First-principles data

formula, symmetry, theory, formation energy [eV per atom]
BaGdCuSe3, Cmcm, r2SCAN+rVV10, -1.84
La2PdZn3, Fmmm, r²SCAN, -0.53
Ca2Zn3, Cmcm, r²SCAN, -0.27
Ba2YMoO6, C2/m, r2SCAN+U, -3.09
C2H5LiO2, Pbca, r2SCAN+rVV10, -0.74
Sc3RuPt2, P4/mmm, r²SCAN, -1.13
silicon monoselenide, Cmc21, r2SCAN+rVV10, -0.33
Ag2AlF5, Cmcm, r²SCAN, -2.50
BaCa2F, Fd-3m, r2SCAN+rVV10, -1.53
ZnAlON, Pca21, r²SCAN, -1.63
Cu2AgZn2, P4/mbm, r²SCAN, -0.03
Hf5ZrCo6, Immm, r²SCAN, -0.40
Y2OBr3, C2/m, r2SCAN+rVV10, -2.59
SrZn2Ga3, P6/mmm, r²SCAN, -0.27
CoPaON, P4/mmm, r²SCAN, -1.57
Cu2Au5Ga2, C2/m, r²SCAN, -0.09